DFT results

1. CuPt₄Ni₃ in P4/mmm, at 10 GPa: DFT-r2SCAN calculated band gap 0.0 eV